crystal, symmetry, system, theory, remark, result
amorphous In-Ga-Zn oxide (In:Ga:Zn = 1:4:1), -, "Ga atom (bonded to 5 O; 3.78 Å from the defect) at an O vacancy holding one H (charge -1; as H on metal; the missing O was bonded to 1 In, 1 Ga and 1 Zn; nearest metals Ga at 1.7 Å, In at 2.0 Å, Zn at 2.2 Å, Ga at 3.2 Å and Ga at 3.7 Å)", r2SCAN, "not checked against measurements; a learned potential made the glass; metals trap two of the electrons, and in HSE06 such forms are almost never as stable as charge +1; without the cell's charged background, about 0.2 eV higher per unit of positive charge; with the core hole its sign may differ", "Ga 1s binding energy shift without final-state effects, relative to the Ga average in the defect-free film -0.20 eV; defect-induced initial-state shift in the Ga 1s binding energy of the same atom 0.05 eV"
(100)-(2×1) Si0.5Ge0.5 with one Cl on each dimer atom, -, "etch step (*Si)GeCl3 + Cl(g) → *Si• + GeCl4(g) (Cl• breaking the last Ge-Si back bond, from the Ge side; once the site has reacted with 2 Cl2), initial bond lengths at one Ge site: Ge–Cl 2.17, 2.18, 2.19 Å, Ge–Si 2.53 Å, cell area 1.22 nm²", rev-vdW-DF2//r²SCAN+rVV10, r2SCAN+rVV10 missed its lab check on barriers; a lower path may exist; includes the strain of a crowded layer; one random arrangement of the alloy; semilocal DFT tends to lower or remove radicals' barriers; without the halogen atom's spin-orbit coupling, transition state energy with respect to the separated reactants -0.16 eV
t-phase Hf0.5Zr0.5O2 (space group P42/nmc), -, "epitaxially strained to the (101) plane of the polar phase at +3% biaxial strain, in its own lowest-energy orientation, single Hf16Zr16O64 SQS", PBEsol, "not checked against measurements; the tetragonal cell is distorted, and is tetragonal only on average", "pseudocubic lattice parameter, shortest axis 5.045 Å; pseudocubic long-axis length 5.195 Å"
amorphous In2O3, -, "O atom (bonded to 4 In at 2.12 to 2.37 Å), undefected host, quenched structure no. 7", r²SCAN with semicore states, such values missed their lab check; a learned potential made the glass, ¹⁷O quadrupole coupling constant (C_Q) -1.87 MHz
wurtzite AlN, P63mc, "C on N's site next to a vacancy of Al, net spin 1 μB at charge +1 and 0 μB at charge 0, in a metastable form at charge +1", HISS, it has rearranged away from the named sites; one charge is never the lowest (negative U); the same atoms are lower as another defect; this method missed its lab check, transition level ε(+1/0) measured from the VBM 2.53 eV; transition level ε(+1/0) measured down from the CBM 4.09 eV
bare Mo(110) surface, -, "C atom (bonded to 3 H and C; C-C 1.52 Å) of intact adsorbed Hf(OEt)4, areal coverage of 0.65 per square nanometer", r²SCAN on r²SCAN+rVV10 geometries, "a charge-transfer final state, so the main line may lie higher", q_Bader(C) with the core hole (hole charge included) -1.11 e; change in adsorbate Bader electron population from the ground state to the core-hole state (overestimates electron transfer) 0.43
(101) surface of α-cristobalite SiO2 with a single-silanol density of 4.9 nm⁻², -, "Y atom (in C10H10O3Y; bonded to 8 C, and to 2 O of the surface) of the adsorbed product of the step O-Y(C5H5)2* + O3 → O-Y(C5H5)(C5H5O3)* (earlier: YCp3 binds at O-H and loses Cp as CpH), areal coverage of 0.61 per square nanometer", HSE06 ΔSCF on r²SCAN+rVV10 geometries, not checked against measurements; the product may have lower forms; less sure for a transition metal in a compound, core-level Y 3d5/2 binding-energy shift (relative to Y bonded to 15 C in gaseous YCp3) -0.09 eV
4H-SiC, -, "complex of antisite C on the Si sublattice and a vanadium substitutional on Si, 4H polytype, charge -1, spin 1, on the quasi-cubic site of Si and the quasi-cubic site of Si, about C1 symmetry, nucleus: Si with 4 C at 1.83 to 1.90 Å, 3.13 Å from the atom with the most spin", HSE06, the isotropic part lacks core polarization, ²⁹Si isotropic hf coupling (Axx + Ayy + Azz)/3 -18.9 MHz; silicon-29 dipolar hyperfine coupling constant (A∥ − A_iso)/2 -0.91 MHz
ZB GaAs, -, "complex of a N substitutional on As and a Se substitutional on As (N_As–Se_As), charge 0, spin 1/2, about Cs symmetry, nucleus: Ga with 1 N at 2.07 Å and 3 As at 2.49 to 2.50 Å, 3.29 Å from the atom with the most spin", DD-PBE0 on HSE06 geometries, "this charge is never the stable one; the cell is far too small for this state; rough, as it's sensitive to the k-mesh; the isotropic part lacks core polarization", isotropic hf interaction constant a of ⁶⁹Ga 102 MHz; Ga-69 dipolar hyperfine constant A_dip (A∥ = A_iso + 2A_dip) 4.25 MHz
otherwise H-covered diamond(111), -, "reaction CH3* + H* → CH4(g) (recombinative desorption) at two neighbouring top atoms (C-CH3 and C-H), 0.88 nm² cell", HSE06-D3(BJ)//r²SCAN+rVV10, not checked against measurements; a structure isn't fully relaxed, ΔE to the adsorbed products (before desorption) 3.22 eV; desorption energy of the gas-phase product 0.15 eV
Al(CH3)3 adsorbed on Al-terminated θ-CuAl2(001) precovered with 2.2 Me-amd per nm², -, "1.83 nm² cell, Me-amd: N,N'-dimethylacetamidinate", RPBE//rev-vdW-DF2, the same calculation in rev-vdW-DF2 missed its lab check on clean surfaces; the layer has a lower arrangement that the search missed; the clean surface's cell may differ in width, adsorption energy relative to that on the clean surface (positive = destabilized) 0.70 eV
MgZnSe2, P-4m2, "Mo substitutional on Mg (Mo_Mg), ordered compound, μi set to the pure elements", r²SCAN+rVV10 with HSE06 band edges, not checked against measurements, formation energy with the Fermi level at midgap 4.19 eV; defect charge state q (EF at midgap) 1 e
O vacancy with added H near the amorphous HfO2/amorphous SiO2 interface, -, distance from interface 1 into the amorphous HfO2: 2.0 Å, HSE06, one site in one model; a metastable level; the glass itself may hold the carrier; includes a wider rearrangement of the stack; this method missed its lab check, thermodynamic charge-state transition energy (-1/-2) measured from the valence band top of amorphous HfO2 5.01 eV; thermodynamic charge-state transition energy (-2/-3) measured from the valence band top of amorphous HfO2 4.85 eV
amorphous In-Ga-Zn oxide (In:Ga:Zn = 10:1:1), -, "O atom (of a hydroxyl; neighbours In at 2.15 Å (which has 5 O), In at 2.16 Å (5 O), In at 2.33 Å (6 O); H at 0.968 Å; 0.97 Å from the defect) at interstitial H (charge +1; as a hydroxyl; nearest metals In at 2.7 Å, In at 2.7 Å, In at 2.9 Å, Zn at 3.1 Å and In at 3.1 Å)", r²SCAN ΔSCF, "a learned potential made the glass; without the cell's charged background, about 0.2 eV higher per unit of positive charge", O 1s XPS binding energy shift vs. the mean over O atoms in the defect-free film 1.99 eV
polar orthorhombic (Pca21) HfO2 with Sc on 6.25% of the cation sites and V on 6.25% of the cation sites, -, "mechanically free, single SQS configuration Hf28Sc2V2O64, uniform polarization flip, spacer layers turn polar and polar layers turn into spacers", LDA, not checked against measurements, "ΔE(reversed − initial), same dopant site occupancy 0.4 meV per formula unit; ½ΔP on switching, c-axis component 54.9 μC/cm2"
ZrSiO4, I41/amd, "complex of a P substitutional on Si and H at an interstitial site (P_Si–H_i), charge -1, spin 1/2, about C1 symmetry, nucleus: P with 1 H at 1.38 Å and 4 O at 1.58 to 1.71 Å, part of the defect, 3.83 Å from the atom with the most spin", DD-PBE0 on HSE06 geometries, this charge is never the stable one, net spin within the atom's Voronoi cell 0.006 electrons